DFT results

Compound	Space group	Case	Method	Remark	Result
HfO2	Pca21	Si on Hf's site next to Si on Hf's site, charge +1, spin 1/2, about C1 symmetry, nucleus: Si with 5 O at 1.69 to 1.81 Å, part of the defect, 1.81 Å from the atom with the most spin	DFT-HSE06	a lower, rearranged state exists; the electron may be partly the host's own	net spin on the atom (in its Voronoi cell) -0.014 electrons; net s spin on the atom (in its PAW sphere) -0.004 electrons; net p spin on the atom (in its PAW sphere) -0.007 electrons; net d spin on the atom (in its PAW sphere) -0.003 electrons
ordered Hf0.5Zr0.5O2	Pc	aluminum substitutional on zirconium next to a fluorine substitutional on oxygen (Al(Zr)–F(O)), polar orthorhombic phase, Hf and Zr in alternate (001) planes, charge -1, spin 1/2, on the O site with 1 Hf and 2 Zr at a mean 2.11 Å, about C1 symmetry, nucleus: Hf with 7 O at 2.06 to 2.28 Å, 3.57 Å from the atom with the most spin	DFT-HSE06	-	net spin on the atom (in its Voronoi cell) 0.004 electrons; net d spin on the atom (in its PAW sphere) 0.003 electrons
Si	-	substitutional gallium atom next to nickel in an interstitial position (Ga(Si)–Ni(i)), charge 0, spin 1/2, about Cs symmetry, nucleus: Si with 4 Si at 2.36 Å, 5.88 Å from the atom with the most spin, mean of 2 alike	r2SCAN on HSE06 geometries	-	net spin on the atom (in its Voronoi cell) 0.018 electrons
4H-SiC	-	beryllium substitutional on silicon next to fluorine in an interstitial position (Be(Si)–F(i)), 4H polytype, charge 0, spin 1/2, on the hexagonal site of Si, about Cs symmetry, nucleus: Si with 4 C at 1.85 to 1.91 Å, 1.85 Å from the atom with the most spin, mean of 2 alike	DFT-HSE06	-	net spin on the atom (in its Voronoi cell) 0.004 electrons; net s spin on the atom (in its PAW sphere) -0.003 electrons; net p spin on the atom (in its PAW sphere) -0.009 electrons; net d spin on the atom (in its PAW sphere) 0.009 electrons